S diffusion along the coincidence interface of Mo(001) with TiN(001), commensurate 8:9 interface supercell, rotated 45°, TiN strained -0.7%/-0.7% by r2SCAN meta-GGA (remark: this method missed its lab check; an idealized interface) → Em of the S–vacancy complex on Mo sites, ∥ [010] 2.07 eV, Em of the S–vacancy complex on Mo sites, ∥ [-100] 2.07 eV, diffusion barrier of the S interstitial or interstitialcy along [010] 1.39 eV, diffusion barrier of the S interstitial or interstitialcy along [-100] 1.39 eV